compound & symmetry & case & method & work function [eV] & experiment \\
\hline
CaF2-type cobalt disilicide(111) & - & 18.4 Å film & r2SCAN & 5.26 & CoSi2 (Fm-3m): work function = 4.55 eV (polycrystal) \\
nickel monoboride & - & (001) thin film, about 9 Å thick, with Al for the outermost B & PBEsol & 4.09 & - \\
Pt₂Ga₃(0001) & P3̄m1 & 10.4 Å film & PBE & 4.21 & - \\
FeB & Cmcm & (001) surface, 8.9 Å film & PBE & 5.02 & FeB (Pnma): work function = 3.6 eV \\